## clean Cu(100), bis(ethylcyclopentadienyl)ruthenium adsorbed, 1.01 nm² cell
optB88-vdW//r2SCAN+rVV10 results
remark: not checked against measurements; crowded by its periodic images
non-dissociative adsorption energy (negative if bound): -1.04 eV

## F-terminated amorphous Al₂O₃ (7.2 F nm⁻²), tetrakis(dimethylamido)hafnium adsorbed on a full inhibitor layer of aniline (bound by aniline → aniline*; 0.9 per nm²), 1.11 nm² cell
ωB97M-V//r2SCAN+rVV10 results
remark: not checked against measurements; one patch of a glass that a learned potential made; the slab has a lower form
non-dissociative adsorption energy (negative if bound): -1.76 eV

## amorphous HfO₂ surface with an OH density of 6.7 nm⁻², (cyclopentadienyl)trimethoxohafnium adsorbed on a full inhibitor layer of acetic acid (bound by AcOH + OH* → C2H3O2* + H2O; 6.7 per nm²), 1.19 nm² cell
ωB97M-V//r2SCAN+rVV10 results
remark: not checked against measurements; one patch of a glass that a learned potential made
non-dissociative adsorption energy (negative if bound): -0.98 eV

## bare (010) surface plane of NiSi (Pnma indexing, shortest cell edge along b), tetrakis(dimethylamido)hafnium adsorbed, 1.13 nm² cell
RPBE//r2SCAN+rVV10 results
remark: not checked against measurements; crowded by its periodic images; the slab has a lower form
non-dissociative adsorption energy (negative if bound): -0.12 eV

## wz-CoO(0001) with 5.7 bridging OH nm⁻², as a model of the native oxide on cobalt, tetrakis(dimethylamido)hafnium adsorbed on a full inhibitor layer of butylphosphonic acid (bound by BuPO3H2 → PC4H10O3* + H*; 2.8 per nm²), 1.40 nm² cell
HSE06-D3(BJ)//r2SCAN+rVV10 results
remark: not checked against measurements
non-dissociative adsorption energy (negative if bound): -1.01 eV

## amorphous SiO₂ surface with an OH density of 4.1 nm⁻², MoCl5 adsorbed on a full inhibitor layer of benzoic acid (bound by PhCOOH + OH* → C7H5O2* + H2O; 3.4 per nm²), less one molecule per cell,, 1.45 nm² cell
optB88-vdW//r2SCAN+rVV10 results
remark: not checked against measurements; one patch of a glass that a learned potential made; the slab has a lower form
non-dissociative adsorption energy (negative if bound): -1.49 eV

## β-Si3N4(0001) with 6.0 OH and 6.0 NH per nm², carrying the product of O-H* + Ru(EtCp)(NC4H4) → O-Ru(EtCp)* + pyrrole, H2 adsorbed, 1.50 nm² cell
HSE06-D3(BJ)//r2SCAN+rVV10 results
remark: not checked against measurements; the slab has a lower form
non-dissociative adsorption energy (negative if bound): -0.64 eV

## clean W(110), HfCl4 adsorbed on a full inhibitor layer of acetone (bound by acetone → C3H5O* + ½ H2; 4.7 per nm²), less one molecule per cell,, 1.48 nm² cell
optB88-vdW//r2SCAN+rVV10 results
remark: not checked against measurements
non-dissociative adsorption energy (negative if bound): -0.78 eV

## TiN (100), bare, (cyclopentadienyl)tris(dimethylamido)zirconium adsorbed, 1.16 nm² cell
rev-vdW-DF2//r2SCAN+rVV10 results
remark: not checked against measurements; crowded by its periodic images
non-dissociative adsorption energy (negative if bound): -1.95 eV

## clean Ru(0001), RuO4 adsorbed on a full inhibitor layer of 1-octanethiol (bound by OctSH → C8H17S* + ½ H2; 5.7 per nm²), less one molecule per cell,, 1.57 nm² cell
rev-vdW-DF2//r2SCAN+rVV10 results
remark: not checked against measurements; its electronic state is in doubt; the reference layer relaxed to a lower form
non-dissociative adsorption energy (negative if bound): -3.70 eV

## bare Mo(110), MoO2Cl2 adsorbed on a full inhibitor layer of 1,3-diisopropylimidazol-2-ylidene (bound by IiPr → C9H15N2* + ½ H2; 2.0 per nm²), 1.54 nm² cell
rev-vdW-DF2//r2SCAN+rVV10 results
remark: not checked against measurements; the adsorbed precursor is ionized, so this holds only at about one per cell; the reference layer relaxed to a lower form
non-dissociative adsorption energy (negative if bound): -1.20 eV

## amorphous TiO₂ surface with an OH density of 4.1 nm⁻², Mo(C6H6)2 adsorbed, 1.46 nm² cell
HSE06-D3(BJ)//r2SCAN+rVV10 results
remark: not checked against measurements; a structure isn't fully relaxed; an electron probably moves on adsorption; one patch of a glass that a learned potential made; the adsorbed molecule is an ion
non-dissociative adsorption energy (negative if bound): -1.27 eV

## model native oxide of Mo: a-MoO₃, 4.1 OH nm⁻², tricarbonyl(trimethylenemethane)ruthenium adsorbed on a full inhibitor layer of aniline (bound by aniline + OH* → C6H6N* + H2O; 2.7 per nm²), 1.46 nm² cell
optB88-vdW//r2SCAN+rVV10 results
remark: not checked against measurements; one patch of a glass that a learned potential made
non-dissociative adsorption energy (negative if bound): -1.03 eV

## Si(100)-(2×1):OH,H (one pair per dimer, OH confined to one side of the dimer row), tetrakis(ethylmethylamido)hafnium adsorbed, 1.18 nm² cell
rev-vdW-DF2//r2SCAN+rVV10 results
remark: not checked against measurements; crowded by its periodic images
non-dissociative adsorption energy (negative if bound): -1.14 eV

## amorphous InGaZnO4 with 6.9 OH per nm², carrying the product of O-H* + MoOCl4 → O-MoOCl3* + HCl, H2 adsorbed, 1.16 nm² cell
HSE06-D3(BJ)//r2SCAN+rVV10 results
remark: not checked against measurements; one patch of a glass that a learned potential made; the precursor's own reaction is doubtful; the reference surface relaxed to a lower form; the slab has a lower form
non-dissociative adsorption energy (negative if bound): -0.14 eV

## disordered RuO2 layer on Ru(0001), with 3.8 OH per nm² (a model of ruthenium's native oxide), tricarbonyl(trimethylenemethane)ruthenium adsorbed on a full inhibitor layer of acetylacetone (enol) (bound by Hacac + OH* → C5H7O2* + H2O; 2.5 per nm²), less one molecule per cell,, 1.57 nm² cell
rev-vdW-DF2//r2SCAN+rVV10 results
remark: not checked against measurements; its electronic state is in doubt; one patch of a glass that a learned potential made
non-dissociative adsorption energy (negative if bound): -0.79 eV

## hydroxylated monoclinic ZrO2(-111), with 4.5 bridging OH per nm², carrying the product of Ru(acac)2(CO)2 → Ru(acac)(CO)2* + acac*, H2 adsorbed, 1.33 nm² cell
rev-vdW-DF2//r2SCAN+rVV10 results
remark: not checked against measurements; the precursor's own reaction is doubtful
non-dissociative adsorption energy (negative if bound): -0.09 eV

## θ-TaN(0001) terminated by a full layer of NH at the next N sites, tetrakis(dimethylamido)hafnium adsorbed, 0.89 nm² cell
r2SCAN+rVV10 results
remark: not checked against measurements; a structure isn't fully relaxed
non-dissociative adsorption energy (negative if bound): -0.97 eV